[transition-state theory on HSE06-D3(BJ)//r²SCAN+rVV10 with a ωB97M-V cluster correction] otherwise H-covered 4H-SiC(000-1), reaction NH2* → NH* + H* (decomposition of an adsorbed fragment; the group's H moves to a surface C atom that is two bonds from its site) at two neighbouring top atoms (C-NH2 and bare C), 0.98 nm² cell (remark: r2SCAN+rVV10 missed its lab check on barriers): common logarithm of the reaction rate constant over the barrier (s⁻¹) at T = 1100 °C = 8.0, common logarithm of the reaction rate constant over the barrier (s⁻¹) at T = 1350 °C = 8.8, common logarithm of the reaction rate constant over the barrier (s⁻¹) at T = 1600 °C = 9.4
[r²SCAN+rVV10//rev-vdW-DF2] reaction Al(EtCp)Cl* → AlCl* + (EtCp)* on Al/Co-terminated CoAl(110) (remark: the same calculation in rev-vdW-DF2 missed its lab check; the slab's lower magnetic state isn't used): energy barrier for the surface reaction from the adsorbed initial state = 0.70 eV
[harmonic transition-state theory on RPBE//rev-vdW-DF2] CHNH2(ads) → CHNH(ads) + H(ads) on Si-terminated NbSi2(10-12) (remark: the surface itself rearranges): log10 of the forward rate constant in s⁻¹ at 200 °C = 4.3, log10 of the forward rate constant in s⁻¹ at 300 °C = 5.9, log10 of the forward rate constant in s⁻¹ at 400 °C = 7.0, log10 of the reverse rate coefficient in s⁻¹ per surface site at 300 °C, for unit coverages of the reacting species = 2.0
[r²SCAN+rVV10] β-Si3N4(0001) with 6.0 NH2 and 6.0 NH per nm², band of the bend of NH bonded to two Si (the 2nd highest in wavenumber of 3 such; one mode per cell) at the reacting site after the step N-H* + SiMe2(NMe2)2 → N-SiMe2(NMe2)* + HNMe2, 1.5 nm² cell (remark: not checked against measurements; the product may have lower forms): I_IR per cell (E ⊥ surface) = 0.1 km/mol
[r²SCAN+rVV10] clean Cu(111) surface, reaction HfI4 → HfI3* + I* at a full inhibitor layer of acetic acid (bound by AcOH → C2H3O2* + ½ H2; 6.7 per nm²), less one molecule per cell,, 1.48 nm² periodic slab model (remark: not checked against measurements; the inhibitors move aside, over an unknown barrier): final-state energy with products adsorbed, relative to reactants at infinite separation = -2.76 eV
[PBE0-D3(BJ)//ωB97X-D3(BJ)] bimolecular gas-phase addition step SiH4 + MoOF4 → MoH(SiH3O)F4 (remark: not checked against measurements): Δ‡H at 298 K (singlet PES, referenced to separated reactants) = 129.1 kJ mol⁻¹
[HSE06 (partly with r²SCAN force constants) + T-matrix and Boltzmann transport] gallium phosphide, F_P center, q = 0, F displaced into an interstitial–vacancy-like geometry, n_def = 1 × 10²⁰ cm⁻³ (remark: the same calculation in r2SCAN missed its lab check): κ_L at 200 K = 47.4 W/(m K), κ_L at 400 K = 27.0 W/(m K), κ_L at 600 K = 19.8 W/(m K)
[r²SCAN+rVV10//rev-vdW-DF2] reaction MoH2(EtCp)2* → MoH2(cyclo[C(CHCH3)CHCHCHCH])(EtCp)* + H* on Mo(110) (remark: this method puts whole depositions too far uphill): reaction energy with each species adsorbed separately = -0.90 eV